First-principles data

- ZnFe2Se4 (I-42m): r²SCAN heat of formation -0.5 eV atom⁻¹